DFT results

compound, system, method, Eckart tunneling factor at the highest transition state (100 °C), Eckart tunneling factor at the highest transition state (200 °C), Eckart tunneling factor at the highest transition state (300 °C), Eckart tunneling factor at the highest transition state (400 °C)
gas-phase oxidative addition Pt(CH3)2(cod) + H2S → PtH(CH3)2(cod)(SH), "cod: 1,5-cyclooctadiene", ωB97M-V//ωB97X-D3(BJ), 1.1, 1, 1, 1